Computed values

- Mo2SSe2Te (space group P3m1), P3m1 order with 27% unlike pairs: MACE-MPA-0+D3(BJ) (machine-learned potential) relative energy taking the P3m1 atomic ordering with 31% unlike-species pairs as zero -1.336 meV/atom
- trigonal Si₄Ge₂CSn (space group P3m1), P3m1 order with 23% unlike pairs: PET-MAD-S 1.6 (machine-learned potential) relative energy taking the P3m1 atomic ordering with 31% unlike-species pairs as zero -213.1 meV/atom